At the PBE level, Cd2 I1 Sb1 (space group No. 123) shows a density of states within about 0.2 eV of the Fermi level of 0.329 states/eV per atom and a mean Fermi velocity of 8.589 10⁵ m/s.